Calculations on monoclinic MoOF$_4$ (P2$_1$/c) with rev-vdW-DF2 (remark: has imaginary modes) yield an energy change on transforming this structure into a I4 polymorph of 0.001 eV per atom.